r2SCAN+rVV10 run on MnSbTe2I (P3m1) finished: largest principal effective mass of holes = 8.85 mₑ, vertical energy spacing from the valence band edge to the next band below = 0.36 eV, minimum energy separation to the next conduction band for states near the CBM = 0.19 eV, minimum VB1–VB2 splitting over states near the VBM = 0.17 eV
a calculation of effective masses (r2SCAN on HSE06's structure, without spin-orbit coupling) run on NbBaO2N (Pmc21) (remark: or more) finished: largest principal effective mass of holes = 50 mₑ